Simulation summary

| compound | space group | theory | magnetic moment [μB per atom] |
|---|---|---|---|
| Ca3MgRu2Si2 | No. 129 | r2SCAN+rVV10 | 0.00 |